Simulation summary

Q: What does DFT (r2SCAN) give for K3Sr5ThF17 in Pm?
A: The calculated least direct gap is 6.20 eV.